DFT results

| Compound | Symmetry | Method | Result |
|---|---|---|---|
| tetragonal Sc5Cu4Zn | P4/mmm | r2SCAN meta-GGA | position of the reflectivity dip 480 nm; reflectance at the dip 33 % |
| tetragonal Ba2Ag3AlSn4 | P-4m2 | r2SCAN meta-GGA | reflectivity for light of wavelength 450 nm 51 %; reflectivity for light of wavelength 550 nm 50 %; reflectivity for light of wavelength 633 nm 46 %; reflectivity for light of wavelength 650 nm 47 % |